In2SeS (space group P-3m1, No. 164) by PBE+D3(BJ) => effective mass of electrons 0.10 m_0
CdNiO2 (space group R-3m), neutral Cd vacancy, 32-atom cell by DFT-PBE => mean outward displacement of first-shell atoms from the defect site 0.174 Å, maximum atomic displacement in the host lattice 0.175 Å
(11-20) Sn2GeSi surface (space group R3m, No. 160), 4.3 Å film, hydrogen-capped by optB86b-vdW (remark: doubtful: it includes the strain energy of another functional's geometry) => γ (relative to bulk and molecular H2) 0.502 J/m2
GaSb (space group P3m1, No. 156), neutral Sb vacancy, 36-atom cell, Sb-rich by DFT-PBEsol (remark: doubtful) => defect formation energy 2.57 eV